DFT results

When the (111) facet of Cu2CdSiSeS3 (space group Cm) (S-terminated, with Si beneath, from the bulk band edges) is calculated with r2SCAN meta-GGA, the ionization potential is 5.34 eV. We ran r2SCAN meta-GGA on the (111) facet of cubic double perovskite strontium aluminum tantalate (terminated by half a plane of Al, with SrO3 beneath, from the bulk band edges) and found that its ionization potential is 4.69 eV. We ran r2SCAN meta-GGA on the (001) surface of Na3AlH6 (space group P21/c) (ending in H over H and NaAl, from the bulk band edges) and found that its ionization potential is 4.90 eV. When the (101) facet of In2GeSe (space group I-42d) (terminated by half a plane of In, with Ge beneath, from the bulk band edges) is calculated with r²SCAN+rVV10, the ionization potential is 4.77 eV.